Computed values

At the TPSS level, tetragonal Nb3Ru2Cu (space group No. 123) (remark: doubtful: it includes the strain energy of another functional's geometry) shows a formation energy of -0.1 eV/atom.

According to MACE-MPA-0 (machine-learned potential), tetragonal LaPdGeP (space group No. 129) has a formation energy of -1.0 eV/atom.

According to r²SCAN, Li3PO4 (space group P-43m) has a formation energy of -2.5 eV/atom. In the lab, Li3PO4 (phase not stated) shows a formation enthalpy of -2095.8 kJ/mol (298.15 K).

According to r²SCAN, monoclinic La3YO8 (space group No. 8) has a formation energy of -3.1 eV/atom.